Simulation summary

| compound | system | method | d(W–Cl) [angstrom] | shortest W–OH bond length [angstrom] | longest W–OH bond length [angstrom] | d(W–OH2) [angstrom] |
|---|---|---|---|---|---|---|
| [WCl(OH)4(H2O)]- (solvent: water) | octahedral, triplet | B3LYP-D4/C-PCM with no outer waters | 2.502 | 1.951 | 2.055 | 2.321 |